Simulation summary

Formula & Space group & Theory & Remark & Maximum zone-center phonon frequency (no LO-TO splitting) [cm⁻¹] \\
\hline
Na$_{2}$Li$_{2}$HfO$_{4}$ & C2/m & SevenNet-l3i5+D3(BJ) (machine-learned potential) & without LO-TO splitting & 635 \\